Computed values

Ba3InSn8 [P3m1] was studied in r2SCAN, where its Fermi-level DOS including spin-orbit effects equals 0.33 per eV per atom. Within r2SCAN, NbRu2Sc [Fm-3m] is found to have an ε2^inter(0.5 eV) of 89, an ε2^inter(0.75 eV) of 47, an ε2^inter(1 eV) of 28, an ε2^inter(1.25 eV) of 27, an ε2^inter(1.5 eV) of 29 and an ε2^inter(2 eV) of 30. MgSb4Se7 [C2/m] was studied in r2SCAN+rVV10, where its calculated smallest valence-to-conduction band separation at the same k-point equals 0.53 eV and its calculated SOC-corrected band gap equals 0.41 eV. Fe2O18Se6Sr3 [R-3c] was studied in r2SCAN+U, where its energy above hull (E_hull) equals 0.0 meV per atom and its ρ equals 4.26 g/cc.